{"compound": "Ba₄Al", "space_group": "I4/m", "method": "r2SCAN meta-GGA", "bulk modulus B_0 [GPa]": 11}
{"compound": "Zr₆FeIn₅", "space_group": "Immm", "method": "DFT (PBEsol)", "bulk modulus B_0 [GPa]": 106}